Calculated properties

Lu3Cu3Ga8 in Immm
functional: r2SCAN
mean interband ε2 from 800 to 2500 nm: 41

ZnCo2Nb2 in #127
functional: r2SCAN
mean interband ε2 from 800 to 2500 nm: 40

Rh3Ac4 in #12
functional: r2SCAN
mean interband ε2 from 800 to 2500 nm: 21

ZnPt3Sr4 in #25
functional: r2SCAN
mean interband ε2 from 800 to 2500 nm: 18

Sc6GeP2Se3 in C2/m
functional: r2SCAN
mean interband ε2 from 800 to 2500 nm: 4.6

Ir4InB4 in P42/n
functional: r2SCAN
mean interband ε2 from 800 to 2500 nm: 24

Sn5IrCa in #123
functional: r2SCAN
mean interband ε2 from 800 to 2500 nm: 47

Zn2Pd8Se in #71
functional: r2SCAN
mean interband ε2 from 800 to 2500 nm: 39